[PBEsol ΔSCF on HSE06 geometries] a-HfO₂/a-In₃GaZn₂O₈ stack, O atom (bonded to 1 H at 0.96 Å, 1 Zn at 2.07 Å and 2 Hf at 2.28 to 2.53 Å; bonded to the added H; 0.3 Å into the amorphous In3GaZn2O8 from the interface) at N on O's site with added H (charge +6; 1.2 Å into the amorphous In3GaZn2O8 from the interface) in a stack (remark: atoms' shifts narrowly missed their lab check; one small model of the interface; includes a wider rearrangement of the stack; atoms move off their sites): O 1s core-level shift (CLS) referenced to the same atom in the defect-free cell = 2.21 eV, initial-state term of ΔEB(O 1s) relative to the same atom in the defect-free model = 1.57 eV, final-state contribution to the O 1s core-level shift relative to the same atom without the defect = 0.64 eV
[rev-vdW-DF2] N₂H₄* + F* → NH₂NH* + HF* on Ir(211) (12.8 F/nm² precoverage), 1.09 nm² cell (remark: this method missed its lab check on clean surfaces' barriers; the layer rearranges into a higher form than its reference, and a lower one may exist; it binds differently on the clean surface): transition-state energy relative to that on the clean surface, both referenced to the gas phase = 0.19 eV
[r2SCAN+rVV10] hydroxylated α-Al2O3(0001), with 15.3 bridging OH per nm², band of the skeletal bend at C bonded to three C and Ru (the higher in wavenumber of 2 such; one mode per cell) at the reacting site after the step Ru(dmbd)(CO)3 → Ru(dmbd)(CO)2* + CO (dmbd = 2,3-dimethylbutadiene), 1.4 nm² cell (remark: such values missed their lab check in r2SCAN+rVV10; the product may have lower forms): harmonic wavenumber = 618 1/cm
[PBEsol (partly with r2SCAN force constants) + T-matrix and Boltzmann transport] zinc-blende GaAs, Pt-on-Ga substitution (Pt_Ga), charge +1, no free-carrier scattering, 1e20 defects/cm³, 300 K, relaxation-time approximation (remark: the same calculation in r2SCAN missed its lab check on dopants that give free carriers; the defect's scattering is probably a little low; rough, as its electronic state depends on the k-points; the force constants are rough; sensitive to a small gap between the defect's levels): frequency below which phonons carry 50% of the heat = 2.0 THz, phonon mean-free-path threshold below which 50% of heat conduction occurs = 54 nm
[DFT (r2SCAN)] (10-12) twin boundary of WC-structure TaN doped with H on an interstitial site, one solute atom per 0.69 nm² (remark: not checked against measurements): Δ(2γ_int) per solute atom in the Rice-Wang model, solute in the as-cleaved position (negative = embrittling) = -0.78 eV, solute-induced change in work of separation, without solute migration to a more stable surface site = -0.18 J/m2, energy to move an interstitial solute from bulk TaN to the free surface, solute as found on cleavage (negative if bound) = -2.09 eV
[LDA + Kubo-Greenwood on PBEsol geometries] Ta (Im-3m), Ge randomly substituted for Ta, 12.0 per 100 lattice sites, atoms at rest, averaged over directions: residual resistivity ρ0 = 66.6 micro-ohm cm, concentration-normalised residual resistivity of the defects = 5.5 μΩ cm per % of sites
[r2SCAN+rVV10//rev-vdW-DF2] CH₃CHCH₂* → CH₃CHCH* + H* step on the (001) face of Al/Cu-terminated η2-CuAl, indexed with b < c < a (remark: the same calculation in rev-vdW-DF2 missed its lab check): energy barrier for the surface reaction from the adsorbed initial state = 1.32 eV, ETS relative to the gas-phase reactant = 0.07 eV
[HSE06 on r2SCAN geometries] In-Ga-Zn oxide (amorphous, 1:4:1 metal atomic ratio), In atom (bonded to 5 O; 3.68 Å from the defect) at an O vacancy (charge +2; the missing O was bonded to 2 Ga and 1 Zn; nearest metals Ga at 1.9 Å, Zn at 2.1 Å, Ga at 2.6 Å, Ga at 3.4 Å and Ga at 3.4 Å) (remark: such values missed their lab check, which had only other elements; a learned potential made the glass; includes a lasting rearrangement of the glass): ¹¹⁵In quadrupolar coupling constant C_Q = -75 MHz
[hybrid DFT (HSE06)] normal spinel MgAl₂O₄, Ru interstitial defect (Ruᵢ) (remark: a lower state may be missing; less sure for a partly filled d or f shell; the host's gap may be too narrow; this method missed its lab check): (+3/+2) thermodynamic transition level above the valence band edge = 2.54 eV, (+3/+2) thermodynamic transition level below the conduction band edge = 4.64 eV, (0/−1) thermodynamic transition level above the valence band edge = 5.55 eV, (0/−1) thermodynamic transition level below the conduction band edge = 1.63 eV, (−1/−2) thermodynamic transition level above the valence band edge = 6.55 eV, (−1/−2) thermodynamic transition level below the conduction band edge = 0.64 eV
[r2SCAN+rVV10//rev-vdW-DF2] the reaction HCOOH* → CHOH* + O* on Mo(110) precovered with 1.1 PhMe per nm², 1.75 nm² cell (remark: the same calculation in rev-vdW-DF2 missed its lab check on clean surfaces' barriers; any barrier to entering the layer is left out): ETS relative to the gas-phase reactant = -1.43 eV
[DFT (r2SCAN)] Zn diffusion along the Cu(111)/Ta-terminated WC-type TaN(0001) coincidence interface, matched at 4:3 surface cells, rotated by 30°, TaN strained by -0.6% and -0.6% (remark: this method missed its lab check; an idealized interface): relative stability of substitutional Zn (energy above the lowest-energy Zn state there) = 0.00 eV, ΔE(Zn_Cu–V_Cu) vs. the lowest-energy Zn configuration there = 0.59 eV
[rev-vdW-DF2] amorphous SiO2 with 4.1 OH per nm², band of the O-H stretch of hydrogen-bonded OH bonded to Si (the higher in wavenumber of 2 such; one mode per cell) at the reacting site after the step O-H* + O-Ru(C5H5)* → (O)2Ru* + CpH (earlier: RuCp2 binds at O-H and loses Cp as CpH), 1.5 nm² cell (remark: such values missed their lab check in r2SCAN+rVV10; one small patch, and a learned potential made the glass; the product may have lower forms): harmonic wavenumber = 3543 1/cm
[DFT-PBEsol] RuAl (Pm-3m), B atoms dispersed at random in the lattice interstices, 11.8 per 100 lattice sites: shortest B–B distance = 3.01 Å, minimum B–Al nearest-neighbor distance = 1.93 Å, minimum B–Ru nearest-neighbor distance = 2.00 Å, shortest Al–Al distance = 2.34 Å, minimum Al–Ru nearest-neighbor distance = 2.36 Å, shortest Ru–Ru distance = 2.81 Å
[hybrid DFT (HSE06)] Ge dangling bond (backed by two Si and one Ge) with added OH near the interface of SiO2 on relaxed Si0.25Ge0.75(001), 0.9 Å into the Si0.25Ge0.75 from interface 1 (remark: one site in one model; shallow levels aren't counted; a lower structure may be missing): charge state with the lowest formation energy at every Fermi level in the Si₀.₂₅Ge₀.₇₅ gap = 0.00 e
[r2SCAN on r2SCAN+rVV10 geometries] pristine GaN (10-10) facet, Si atom (bonded to 3 C and Cl) of intact adsorbed SiMe3Cl, coverage 1.01 per nm² (remark: at best metastable, as a reacted form is lower): ground-state Bader charge of Si = 2.79 e, Si Bader charge (core-hole state, incl. hole charge) = 1.83 e, extra electrons in the adsorbate's Bader volumes with the core hole relative to the ground state (overestimate of charge transfer) = 0.15
[DLPNO-CCSD(T)/CBS//B3LYP-D4 plus ωB97M-V/SMD solvation] aqueous cleavage of the Si-Si bond of SiH(NH2)2-SiH3 (a cluster model of silicon-rich nitride) by F⁻, 3 further explicit waters, etchant at 1 mol/L, associative path (remark: this method missed its lab check): Gibbs free energy change from the separated reactants to the product complex at 25 °C = -74.9 kJ mol⁻¹
[HISS] V_Al near the Al₀.₅Ga₀.₅N/GaN(0001) interface, with the Al₀.₅Ga₀.₅N pseudomorphic, 4.1 Å into the Al0.5Ga0.5N from interface 1, the Ga face, (0001), of GaN against Al0.5Ga0.5N, at a site bonded to 4 N (remark: one site in one model; shallow levels aren't counted; the defect moves or rebonds away from this site; a broken-symmetry spin state): stable charge state at the VBM of GaN = 4 e, most stable defect charge when the Fermi energy is at the bottom of the GaN conduction band = -3 e
[r2SCAN+rVV10] Be-Ge co-doped h-BN-like GaN (8.33% Be, 8.33% Ge of cation sites), constrained to be planar, stress-free, one quasi-random Ga40Be4Ge4N48 cell: cell volume per cation = 21.72 Å3, c/a axial ratio = 1.462
[r2SCAN+rVV10 with PBEsol's Born charges and ε∞] (Na, Nb) co-substituted perovskite CaTiO₃ (4 Na on Ca sites and 4 Nb on Ti sites per 8 formula units), one quasi-random cell, stress-free, space group P1, pseudocubic axes a ≤ b ≤ c, single domain at 0 K and fixed strain (remark: this method missed its lab check; the perovskite cell's tilts and polarity may come from its cation order; the cell is polar, so this may be a frozen ferroelectric's response; its force constants are noisier than usual; r2SCAN+rVV10 overestimates undoped CaTiO3's permittivity): average static dielectric constant = 132, static dielectric constant along a = 163, total (electronic + ionic) dielectric constant along b = 116, c-axis static dielectric constant = 118
[harmonic transition-state theory on RPBE//rev-vdW-DF2] reaction Ni(acac)2* → Ni(acac)* + acac* on Al/Ni-terminated NiAl(110) precovered with 4.9 C2H5 per nm², 1.64 nm² cell, acac: acetylacetonate (remark: the layer rearranges into a higher form than its reference, and a lower one may exist; getting through the layer probably has a higher barrier; DFT didn't follow the whole path; may be too fast, as any rise to the separated fragments isn't counted): log10 of the probability of reaction per impinging gas molecule at 300 °C, provided the layer does not block it = -31.9
[DD-PBE0 on HSE06 geometries] beta-Ga2O3 (C2/m), Li on Ga's site next to Li on Ga's site, charge -1, spin 1/2, on the Ga site with 4 O at a mean 1.84 Å and the Ga site with 4 O at a mean 1.84 Å, about C2 symmetry, nucleus: Ga with 4 O at 1.83 to 1.86 Å, 1.84 Å from the atom with the most spin, mean of 2 alike: ⁶⁹Ga quadrupolar coupling constant CQ = -15.1 MHz, site spin magnetisation (Voronoi-cell integration) = -0.004 electrons
[RPBE//rev-vdW-DF2] the reaction SiH2I2* → SiH2I* + I* on Ru/Si-terminated CsCl-type RuSi(110) precovered with 14.4 Si per nm², 0.97 nm² cell (remark: it binds differently on the clean surface; the clean surface's value is doubtful): transition-state energy relative to that on the clean surface, both referenced to the gas phase = 1.68 eV
[r2SCAN on HSE06 geometries] monoclinic HfO₂ (P2₁/c), defect pair of a Zr-on-Hf substitution and an In-on-Hf substitution (Zr_Hf–In_Hf), charge +1, spin 1, about C1 symmetry, nucleus: Hf with 7 O at 2.07 to 2.19 Å, 3.71 Å from the atom with the most spin (remark: the isotropic part lacks core polarization): ¹⁷⁷Hf isotropic hyperfine parameter a_iso = -10.8 MHz, axial part (A∥ − A_iso)/2 of the ¹⁷⁷Hf hyperfine tensor = 0.35 MHz
[PBEsol on HSE06 geometries] w-AlN, defect pair of a N vacancy and a Ca-on-Al substitution (V_N–Ca_Al), charge +1, spin 1/2, about Cs symmetry, nucleus: Al with 4 N at 1.85 to 1.91 Å, 2.94 Å from the atom with the most spin, mean of 2 alike: ²⁷Al nuclear quadrupole coupling constant (NQCC) = -3.84 MHz, site spin magnetisation (Voronoi-cell integration) = 0.004 electrons